With r2SCAN meta-GGA, we obtain for Sc6MgAl (P4/mmm) a volume of 23.1 Å³ per atom. Calculations on BaCuBi2 (P4/nmm) with r2SCAN+rVV10 yield a volume of 30.3 Å³ per atom. Calculations on Mn6ZnP4 (P-6m2) with r2SCAN meta-GGA yield a volume of 13.4 Å³ per atom. Calculations on Li4Tm3YS8 (R-3m) with r2SCAN meta-GGA yield a volume of 19.9 Å³ per atom. With r2SCAN+rVV10, we obtain for AuIn5Se8 (C2) a volume of 28.1 Å³ per atom. With r2SCAN+rVV10, we obtain for FeTaNb2Se10 (Pm) a volume of 22.1 Å³ per atom. With r2SCAN+rVV10, we obtain for Na4PmTm3Te8 (R-3m) a volume of 30.8 Å³ per atom. With r2SCAN meta-GGA, we obtain for LiUAsO (P4/nmm) a volume of 16.6 Å³ per atom. With r2SCAN+U, we obtain for RbNi2F6 (Fd-3m) a volume of 14.2 Å³ per atom. With r2SCAN+rVV10, we obtain for TlCa2BiCl8 (P2/m) a volume of 29.7 Å³ per atom. Calculations on Zn2Sn (Imm2) with r2SCAN meta-GGA yield a volume of 19.5 Å³ per atom. With r2SCAN+rVV10, we obtain for Ta2PtSe6 (C2/m) a volume of 22.4 Å³ per atom. Calculations on La2Rh2Cu (Immm) with r2SCAN meta-GGA yield a volume of 21.2 Å³ per atom. With r2SCAN meta-GGA, we obtain for CaMg12Zn5 (Immm) a volume of 21.3 Å³ per atom. With r2SCAN meta-GGA, we obtain for Li2Pd4HgGe (R-3m) a volume of 14.7 Å³ per atom. Calculations on Mg3Ir5B2 (P4/mbm) with r2SCAN meta-GGA yield a volume of 13.2 Å³ per atom. With r2SCAN meta-GGA, we obtain for CaFeRuGe2 (I-4m2) a volume of 17.4 Å³ per atom. Calculations on RbAgIrF6 (C2) with r2SCAN meta-GGA yield a volume of 19.3 Å³ per atom. Calculations on Zr6CoPt2 (Amm2) with r2SCAN meta-GGA yield a volume of 19.7 Å³ per atom. Calculations on TiTaF (Cm) with r2SCAN+rVV10 yield a volume of 14.7 Å³ per atom. With r2SCAN meta-GGA, we obtain for YScCr2B8 (Pmc21) a volume of 9.4 Å³ per atom. Calculations on Cu3FeSe4 (Pmn21) with r2SCAN meta-GGA yield a volume of 20.6 Å³ per atom. With r2SCAN meta-GGA, we obtain for AgAu4Ga2 (C2/m) a volume of 18.0 Å³ per atom. Calculations on Tl2HgPaBr6 (P1) with r2SCAN+rVV10 yield a volume of 36.0 Å³ per atom. With r2SCAN+U+rVV10, we obtain for KAlVCl6 (P-31c) a volume of 25.6 Å³ per atom. Calculations on Ti3MoIn2 (Cmmm) with r2SCAN meta-GGA yield a volume of 17.8 Å³ per atom. With r2SCAN meta-GGA, we obtain for La2MnRh3Ge4 (P-4m2) a volume of 18.9 Å³ per atom. Calculations on SrGaF6 (Fm-3m) with r2SCAN meta-GGA yield a volume of 19.8 Å³ per atom. With r2SCAN+rVV10, we obtain for VN3S2Cl2 (P-1) a volume of 18.1 Å³ per atom. With r2SCAN meta-GGA, we obtain for EuIrGeH (P4/nmm) a volume of 16.7 Å³ per atom. Calculations on Ca2Pd4Ga3Al (P-4m2) with r2SCAN meta-GGA yield a volume of 18.6 Å³ per atom. Calculations on YRhZn4 (F-43m) with r2SCAN meta-GGA yield a volume of 15.4 Å³ per atom.